compound; space group; system; theory; result
TiCoPtAl; P4mm; -; SevenNet-l3i5 (machine-learned potential); "elastic constant C11 196.1 GPa; elastic constant C12 207.1 GPa; elastic constant C13 205.2 GPa; elastic constant C33 253.5 GPa; elastic constant C44 69.82 GPa"
InGa2P2As; Imm2; -; DFT-PBEsol; calculated band gap 0.67 eV
PdAuSn2; P-3m1; +2% uniaxial strain along [0001]; LAK; "density of states within about 0.2 eV of the Fermi level 0.341 states/eV per atom; mean Fermi velocity 9.880 10⁵ m/s; energy relative to the unstrained cell 2.919 meV/atom; uniaxial stress, positive in tension 1.746 GPa"
HfVPtSe6; P3m1; -1% biaxial strain in the (11-20) plane; PBE+D3(BJ); "density of states within about 0.2 eV of the Fermi level 0.324 states/eV per atom; spin polarisation near the Fermi level 63.22 %; largest spin moment on one atom 1.350 μB; energy relative to the unstrained cell 1.275 meV/atom; mean in-plane stress, positive in tension -0.905 GPa"